initially bare α-Al2O3(0001), then modified (O replaced by 2 Cl: 2.9 per nm²), recoil ejection of Cl from the surface, kick along the outward normal to the Cl atom, which has 2 Cl-Al bonds to the surface and lies 0.24 Å below the highest atom, 1.37 nm² cell at 0 K, one trajectory after a recoil of 7.816 eV by r²SCAN molecular dynamics (remark: the fragment may still share charge with the slab where its flight was stopped) -> max. Cl restoring force 3.04 eV/Å, upward shift of the chlorine atom where the force is largest 0.80 Å, θ_exit (from the surface normal, as the Cl comes clear) 7 °, tangential kinetic energy of the chlorine atom as it breaks free of the surface 0.03 eV, kinetic energy E_k of the slab as the chlorine atom comes free of the surface 0.35 eV, maximum slab-atom displacement d_max as the Cl clears the surface 0.82 Å
amorphous InGaZnO₄ slab, bare before 6.0 HCl per nm² were added, recoil ejection of Cl from the surface, 5.093 eV Cl recoil perpendicular to and away from the surface, site 0.59 Å below the outermost atom, 1 Cl–Zn surface bond, cell area 1.16 nm², 0 K, one run by r²SCAN molecular dynamics (remark: a learned potential made the glass) -> max. Cl restoring force 1.88 eV/Å, upward shift of the chlorine atom where the force is largest 1.03 Å, θ_exit (from the surface normal, as the Cl comes clear) 26 °, tangential kinetic energy of the chlorine atom as it breaks free of the surface 0.21 eV, kinetic energy E_k of the slab as the chlorine atom comes free of the surface 0.31 eV, maximum slab-atom displacement d_max as the Cl clears the surface 1.49 Å